Simulation summary

Sn2Pb2HgSe5 (space group Cm) / DFT-PBEsol (remark: doubtful: the cell and its end members may not have kept one structure) / E_mix (ref. Sn4HgSe5 and Pb4HgSe5, both C2/m) 1.712 meV per atom